[PBEsol] Ge self-diffusion in bulk diamond-cubic Ge, charge 0 (remark: not checked against measurements): migration barrier of the Ge vacancy = 0.09 eV, migration barrier of the Ge self-interstitial = 0.75 eV